First-principles data

## WS2, sheet
GGA-PBE results
EA: 3.88 eV

## AlCu₂InO₄ (space group Imm2), biaxially strained by +1% in the (100) plane
GGA-PBE results
mean atomic volume: 12.4 Å³ per atom